The Be–vacancy complex (Be_Ga–V_Ga) in wurtzite gallium mononitride (spin state with total moment 2 μB for defect charge 0 and 3 μB for defect charge -1) was studied in DFT-r2SCAN (remark: the same atoms are lower as another defect; may be a broken-symmetry spin state; the spin is unsure; such barriers missed their lab check, and real ones can be far lower), where its classical electron-capture energy barrier from the crossing of the configuration-coordinate curves, initial charge 0 equals 2.41 eV, its Marcus barrier for electron capture in charge state 0 equals 1.97 eV and its Marcus-theory energy barrier to hole capture, initial charge -1 equals 0.01 eV.
The Zn–F complex (Zn_Si–F_i) in diamond cubic elemental silicon (No. 227) (spin state with total moment 1 μB for defect charge 0 and 0 μB for defect charge -1) was studied in DFT-r2SCAN (remark: the carrier changes its orbital on the way; from an extrapolated curve; such barriers missed their lab check, and real ones can be far lower), where its classical electron-capture energy barrier from the crossing of the configuration-coordinate curves, initial charge 0 equals 0.24 eV, its Marcus barrier for electron capture in charge state 0 equals 0.34 eV and its Marcus-theory energy barrier to hole capture, initial charge -1 equals 0.04 eV.